{"formula": "hafnium zirconate", "sg": "Pm, no. 6", "xc": "r2SCAN", "shear modulus (Hill average) [GPa]": 90.49, "Young's modulus (Hill average) [GPa]": 240.8, "Poisson's ratio (Hill average)": 0.331, "longitudinal speed of sound in a polycrystal [km/s]": 6.612, "transverse speed of sound in a polycrystal [km/s]": 3.324}
{"formula": "Co2 Mg3 Sc2", "sg": "C2/m, no. 12", "xc": "MACE-MPA-0 (machine-learned potential)", "shear modulus (Hill average) [GPa]": 21.41, "Young's modulus (Hill average) [GPa]": 57.20, "Poisson's ratio (Hill average)": 0.336, "longitudinal speed of sound in a polycrystal [km/s]": 4.949, "transverse speed of sound in a polycrystal [km/s]": 2.459, "elastic Debye temperature [K]": 308.9}
{"formula": "Ac1 Bi1 K2 Se4", "sg": "P2/m, no. 10", "xc": "PET-MAD-S 1.6 (machine-learned potential)", "shear modulus (Hill average) [GPa]": 19.81, "Young's modulus (Hill average) [GPa]": 49.29, "Poisson's ratio (Hill average)": 0.244, "longitudinal speed of sound in a polycrystal [km/s]": 3.324, "transverse speed of sound in a polycrystal [km/s]": 1.934, "elastic Debye temperature [K]": 200.1}
{"formula": "Al3 Cu3 Ni1", "sg": "R3m, no. 160", "xc": "MACE-MPA-0 (machine-learned potential)", "shear modulus (Hill average) [GPa]": 43.51, "Young's modulus (Hill average) [GPa]": 116.2, "elastic constant C11 [GPa]": 162.1, "elastic constant C12 [GPa]": 91.71, "elastic constant C13 [GPa]": 83.96, "elastic constant C33 [GPa]": 224.4}
{"formula": "Nb2 O9 Pb3 Zr1", "sg": "P3̄m1, no. 164", "xc": "MACE-MPA-0 (machine-learned potential)", "shear modulus (Hill average) [GPa]": 48.18, "Young's modulus (Hill average) [GPa]": 130.6, "elastic constant C11 [GPa]": 212.2, "elastic constant C12 [GPa]": 112.4, "elastic constant C13 [GPa]": 126.1, "elastic constant C33 [GPa]": 205.0}
{"formula": "I1 Sb1 Sr2", "sg": "R3̄m, no. 166", "xc": "PET-OMat-S (machine-learned potential)", "shear modulus (Hill average) [GPa]": 12.13, "Young's modulus (Hill average) [GPa]": 30.53, "elastic constant C11 [GPa]": 43.40, "elastic constant C12 [GPa]": 14.21, "elastic constant C13 [GPa]": 12.24, "elastic constant C33 [GPa]": 29.43}
{"formula": "TiRuRhTl", "sg": "F-43m", "case": "on the lattice of TiRuRhAl", "xc": "PET-OMat-S (machine-learned potential)", "shear modulus (Hill average) [GPa]": 112.2, "Young's modulus (Hill average) [GPa]": 303.5, "elastic constant C11 [GPa]": 446.7, "elastic constant C12 [GPa]": 291.0, "elastic constant C44 [GPa]": 143.3, "Poisson's ratio (Hill average)": 0.352}
{"formula": "SC16 gallium monoarsenide", "experimental value": "GaAs (F-43m): shear modulus = 47 GPa (polycrystal, 298 K), Young's modulus = 117 GPa, Poisson's ratio = 0.25", "xc": "optPBE-vdW", "shear modulus (Hill average) [GPa]": 39.35, "Young's modulus (Hill average) [GPa]": 95.33, "elastic constant C11 [GPa]": 105.8, "elastic constant C12 [GPa]": 29.67, "elastic constant C44 [GPa]": 40.21, "Poisson's ratio (Hill average)": 0.211}
{"formula": "Ge3 Mo4 Ti1", "sg": "I4/mmm, no. 139", "xc": "PET-OMat-S (machine-learned potential)", "shear modulus (Hill average) [GPa]": 55.30, "Young's modulus (Hill average) [GPa]": 150.2, "elastic constant C11 [GPa]": 286.8, "elastic constant C12 [GPa]": 73.30, "elastic constant C13 [GPa]": 163.3, "elastic constant C33 [GPa]": 218.0}
{"formula": "As4 Be1 Mg1 Si2", "sg": "I4̄, no. 82", "xc": "MACE-MPA-0 (machine-learned potential)", "shear modulus (Hill average) [GPa]": 32.19, "Young's modulus (Hill average) [GPa]": 83.86, "elastic constant C11 [GPa]": 103.0, "elastic constant C12 [GPa]": 55.84, "elastic constant C13 [GPa]": 57.15, "elastic constant C33 [GPa]": 92.00}
{"formula": "Cs2NiF4", "sg": "I4/mmm", "xc": "PBEsol", "shear modulus (Hill average) [GPa]": 16.35, "Young's modulus (Hill average) [GPa]": 42.49, "highest zone-centre vibration of the computed cell [cm⁻¹]": 404.6, "largest spin moment on one atom [μB]": 1.566, "Poisson's ratio (Hill average)": 0.299, "longitudinal speed of sound in a polycrystal [km/s]": 3.287}
{"formula": "Ag1 S2 Sm1", "sg": "R3̄m, no. 166", "xc": "MACE-MPA-0 (machine-learned potential)", "shear modulus (Hill average) [GPa]": 15.33, "Young's modulus (Hill average) [GPa]": 42.21, "elastic constant C11 [GPa]": 105.8, "elastic constant C12 [GPa]": 49.89, "elastic constant C13 [GPa]": 39.49, "elastic constant C33 [GPa]": 64.35}
{"formula": "Al4 As3 Ga2 P3", "sg": "Cm, no. 8", "xc": "MACE-MPA-0 (machine-learned potential)", "shear modulus (Hill average) [GPa]": 39.89, "Young's modulus (Hill average) [GPa]": 103.4, "Poisson's ratio (Hill average)": 0.296, "Vickers hardness (empirical estimate) [GPa]": 6.024, "longitudinal speed of sound in a polycrystal [km/s]": 6.228, "transverse speed of sound in a polycrystal [km/s]": 3.354}
{"formula": "Al2 Mg3 S6", "sg": "R3, no. 146", "case": "on the lattice of Mg3Al2Se6", "xc": "PBEsol", "shear modulus (Hill average) [GPa]": 19.52, "Young's modulus (Hill average) [GPa]": 46.93, "elastic constant C11 [GPa]": 54.23, "elastic constant C12 [GPa]": 14.44, "elastic constant C13 [GPa]": 10.50}
{"formula": "As1 Co4 P3 Se4", "sg": "Cm, no. 8", "xc": "PET-MAD-S 1.6 (machine-learned potential)", "shear modulus (Hill average) [GPa]": 91.57, "Young's modulus (Hill average) [GPa]": 222.1, "Poisson's ratio (Hill average)": 0.213, "longitudinal speed of sound in a polycrystal [km/s]": 6.202, "transverse speed of sound in a polycrystal [km/s]": 3.745, "elastic Debye temperature [K]": 497.1}
{"formula": "Ag1 Au1 O4 Sr2", "sg": "C2/m, no. 12", "xc": "SevenNet-l3i5 (machine-learned potential)", "shear modulus (Hill average) [GPa]": 29.47, "Young's modulus (Hill average) [GPa]": 78.07, "Poisson's ratio (Hill average)": 0.325, "longitudinal speed of sound in a polycrystal [km/s]": 4.050, "transverse speed of sound in a polycrystal [km/s]": 2.063, "elastic Debye temperature [K]": 271.4}
{"formula": "I2 O1 Se1", "sg": "Pmmn, no. 59", "xc": "LDA", "shear modulus (Hill average) [GPa]": 15.44, "Young's modulus (Hill average) [GPa]": 38.77, "Poisson's ratio (Hill average)": 0.256}
{"formula": "Sc2YAlN4", "sg": "Cm", "xc": "PBEsol", "shear modulus (Hill average) [GPa]": 122.3, "Young's modulus (Hill average) [GPa]": 300.3, "Poisson's ratio (Hill average)": 0.228, "longitudinal speed of sound in a polycrystal [km/s]": 8.527, "transverse speed of sound in a polycrystal [km/s]": 5.063}
{"formula": "lanthanum hexaboride", "sg": "Pm3̄m, no. 221", "experimental value": "Young's modulus = 479 GPa (298 K), C11 = 453.3 GPa (single crystal, 300 K, sound velocity), C12 = 18.2 GPa (single crystal, 300 K, sound velocity), C44 = 84 GPa (single crystal, 200 K, ultrasonic), Poisson's ratio = 0.2", "xc": "SevenNet-l3i5 (machine-learned potential)", "shear modulus (Hill average) [GPa]": 84.65, "Young's modulus (Hill average) [GPa]": 219.0, "elastic constant C11 [GPa]": 368.1, "elastic constant C12 [GPa]": 80.93, "elastic constant C44 [GPa]": 58.58, "Poisson's ratio (Hill average)": 0.293}
{"formula": "C1 Sb1 Sc6", "sg": "R3̄, no. 148", "xc": "MACE-MPA-0 (machine-learned potential)", "remark": "doubtful", "shear modulus (Hill average) [GPa]": 35.25, "Young's modulus (Hill average) [GPa]": 89.90, "elastic constant C11 [GPa]": 111.2, "elastic constant C12 [GPa]": 54.99, "elastic constant C13 [GPa]": 33.70, "elastic constant C33 [GPa]": 132.4}
{"formula": "Cl6 Cs1 P1", "sg": "F4̄3m, no. 216", "xc": "PET-OMat-S (machine-learned potential)", "shear modulus (Hill average) [GPa]": 1.45, "Young's modulus (Hill average) [GPa]": 3.95, "elastic constant C11 [GPa]": 5.68, "elastic constant C12 [GPa]": 4.09, "elastic constant C44 [GPa]": 2.18, "Poisson's ratio (Hill average)": 0.358}
{"formula": "Co2 Cu5", "sg": "R3̄m, no. 166", "xc": "EAM (force field)", "shear modulus (Hill average) [GPa]": 53.41, "Young's modulus (Hill average) [GPa]": 142.1, "elastic constant C11 [GPa]": 238.8, "elastic constant C12 [GPa]": 105.1, "elastic constant C13 [GPa]": 81.60, "elastic constant C33 [GPa]": 242.4}
{"formula": "In2 Ni12 Ta1 V1", "sg": "I4/mmm, no. 139", "xc": "PET-OMat-S (machine-learned potential)", "shear modulus (Hill average) [GPa]": 80.71, "Young's modulus (Hill average) [GPa]": 210.6, "elastic constant C11 [GPa]": 310.0, "elastic constant C12 [GPa]": 91.28, "elastic constant C13 [GPa]": 141.8, "elastic constant C33 [GPa]": 247.5}
{"formula": "Co4 Ge1 Pt4", "sg": "I4/mmm, no. 139", "xc": "SevenNet-0 (machine-learned potential)", "shear modulus (Hill average) [GPa]": 47.59, "Young's modulus (Hill average) [GPa]": 132.4, "elastic constant C11 [GPa]": 293.3, "elastic constant C12 [GPa]": 139.8, "elastic constant C13 [GPa]": 175.3, "elastic constant C33 [GPa]": 261.0}